DFT results

HSE06 hybrid DFT predicts that molybdenum substituting for silicon in 3C-silicon carbide in F-43m (3C polytype, charge 0, spin 1, about Td symmetry, nucleus: Si with 4 C at 1.88 to 1.89 Å, 6.17 Å from the atom with the most spin, mean of 12 alike) (remark: the isotropic part lacks core polarization) has a ²⁹Si A-tensor principal component of least magnitude of -0.85 MHz, a middle principal silicon-29 HFC value by magnitude of -0.86 MHz and a ²⁹Si HF tensor principal value Aii (largest in magnitude) of -1.05 MHz. HSE06 hybrid DFT gives a vanadium interstitial neighboring a substitutional gold dopant in diamond cubic silicon (charge +1, spin 1/2, about C2v symmetry, nucleus: Si with 4 Si at 2.36 to 2.37 Å, 7.07 Å from the atom with the most spin, mean of 2 alike) (remark: the ground state is unsure; may be spin-contaminated; the isotropic part lacks core polarization) a ²⁹Si A-tensor principal component of least magnitude of 20.5 MHz, a middle principal silicon-29 HFC value by magnitude of 21.2 MHz and a ²⁹Si HF tensor principal value Aii (largest in magnitude) of 34.3 MHz.